First-principles data

compound  system  method  electron affinity [eV]
PbAt2  two-dimensional crystal  r2SCAN+rVV10+SOC  4.23
Sb2SSe2  two-dimensional crystal, bilayer, parallel stacking, Se over Se  MGGAC  4.68